According to DFT (LDA), perovskite CaTiO3 with 4 K for Ca and 4 Nb for Ti in 8 formula units (one quasi-random cell, stress-free, space group P1) (remark: not checked against measurements) has a theoretical E_gap of 1.96 eV.

At the HSE06 on r²SCAN+rVV10 geometries level, zb-AlN:In,Y with In on 8.33% and Y on 8.33% of cation sites (fully relaxed Al40In4Y4N48 supercell, one special quasi-random structure) (remark: this method missed its lab check) shows a theoretical E_gap (counting any defect levels) of 4.17 eV.

According to DD-PBE0 on r²SCAN+rVV10 geometries, In/Nb-substituted BaTiO3 in the perovskite structure (1 Ti-site In and 1 Ti-site Nb per 8 f.u.) (space group Cm, lowest-energy configuration sampled, fully relaxed at zero pressure) (remark: not checked against measurements) has a theoretical E_gap of 3.69 eV.

At the HSE06 on r²SCAN+rVV10 geometries level, rs-Al0.75Sc0.25N with 4.17 cation% Zn and 4.17 cation% Hf (fully relaxed Al32Sc12Hf2Zn2N48 supercell, one special quasi-random structure) (remark: this method missed its lab check) shows a theoretical E_gap (counting any defect levels) of 2.73 eV.

According to DFT-r2SCAN, zb-GaN:Li,Ti with Li on 4.17% and Ti on 8.33% of cation sites (fully relaxed Ga42Ti4Li2N48 supercell, one special quasi-random structure) (remark: the same calculation in HSE06 missed its lab check) has a theoretical E_gap (counting any defect levels) of 1.62 eV.

At the HSE06 on r²SCAN+rVV10 geometries level, a bilayer of GaSe-type GaInS2 (S-Ga-In-S from the bottom) on PtSe2 in AbC BccB stacking (stacking order: bottom → top, anions: uppercase, in-plane lattices: strained to match) (remark: not checked against measurements) shows a theoretical E_gap of 1.96 eV.

According to DFT-r2SCAN, layered hexagonal AlN alloyed with Mg and Si (8.33% and 8.33% of the cation sublattice, respectively), flat layers imposed (on a wurtzite-phase (0001) template at 0% epitaxial strain, single quasirandom Al40Mg4Si4N48 supercell) (remark: the same calculation in HSE06 missed its lab check) has a theoretical E_gap (counting any defect levels) of 3.86 eV.

At the HSE06 on r²SCAN+rVV10 geometries level, wurtzite AlN with Be on 12.5% of the cation sites and Hf on 12.5% of the cation sites (stress-free, one quasi-random Al36Be6Hf6N48 cell, lowest unconstrained path found for polarization reversal in 48 formula units) shows a theoretical E_gap (at the transition state) of 3.52 eV.

According to HSE06 on r²SCAN+rVV10 geometries, monolayer PbSnSSe in the SnS structure (Sn, S above, Pb, Se below) (relaxed from a polar initial structure) (remark: not checked against measurements; another form is lower than the polar one) has a theoretical E_gap of 1.92 eV.

According to DFT-HSE06, tetragonal (P42/nmc) HfO2 with Mg on 3.12% of the cation sites, compensating vacancies on 1.56% of the O sites and uncompensated vacancies on 1.56% of the O sites (stress-free, one quasi-random Hf31MgO62 cell) (remark: not checked against measurements; the tetragonal cell is distorted, and is tetragonal only on average) has a theoretical E_gap (counting any defect levels) of 2.49 eV.

At the HSE06 on r²SCAN+rVV10 geometries level, Ba-substituted polar orthorhombic HfO2 with Ba on 6.25% of cation sites and 3.12% of the O sites vacant to compensate it ((111) layer, -2% biaxial strain, one quasi-random Hf30Ba2O62 structure, lowest polarization-inversion path found with no constraint on the path, 32 formula units) shows a theoretical E_gap (at the transition state) of 5.55 eV.

At the r²SCAN+rVV10 level, non-centrosymmetric orthorhombic Pca21 HfO2 with Se on 1.56% of the anion positions (Hf32O63Se supercell, cell shape and volume relaxed to zero stress) (remark: not checked against measurements) shows a theoretical E_gap (counting any defect levels) of 3.70 eV.

According to DFT (LDA), layered hexagonal GaN alloyed with Zn and W (12.5% and 4.17% of the cation sublattice, respectively), flat layers imposed (fully relaxed Ga40Zn6W2N48 supercell, one special quasi-random structure) (remark: the same calculation in HSE06 missed its lab check) has a theoretical E_gap (counting any defect levels) of 1.02 eV.

According to HSE06 on r²SCAN+rVV10 geometries, perovskite SrZrO3 with 1 Sc for Zr and 1 Ta for Zr in 8 formula units (lowest arrangement found, stress-free, space group P-1) (remark: not checked against measurements) has a theoretical E_gap of 4.92 eV.